Calculations on ReB2-type RuB2 (spin-orbit: if heavy) with r2SCAN meta-GGA yield a resistivity at 300 K of a square wire 8 nm wide in r2SCAN, with any correction for spin-orbit coupling of 19.5 μΩ cm.
With r2SCAN meta-GGA, we obtain for Sc4GaO (Cmcm, no. 63) a resistivity at 300 K of a square wire 8 nm wide in r2SCAN, with any correction for spin-orbit coupling of 103.6 μΩ cm, a Drude lifetime of the electrons at 300 K in r2SCAN, with any correction for spin-orbit coupling of 8.9 fs, a phonon-limited resistivity at 77 K by Ziman's formula in r2SCAN, with any correction for spin-orbit coupling of 16.55 μΩ cm, a plasma energy in r2SCAN, with any correction for spin-orbit coupling of 2.36 eV, a rise of the phonon-limited resistivity with temperature at 300 K in r2SCAN, with any correction for spin-orbit coupling of 0.368 % per K and a ratio of the highest to the lowest resistivity by direction in r2SCAN, with any correction for spin-orbit coupling of 1.85.
Calculations on LiY2MgZrN4 (R3m, no. 160) (spin-orbit: if heavy) with r2SCAN meta-GGA yield a resistivity at 300 K of a square wire 8 nm wide in r2SCAN, with any correction for spin-orbit coupling of 49.3 μΩ cm.
Calculations on In3Se4 (R-3m, no. 166) (spin-orbit: if heavy) with r2SCAN meta-GGA yield a resistivity at 300 K of a square wire 8 nm wide in r2SCAN, with any correction for spin-orbit coupling of 93.3 μΩ cm.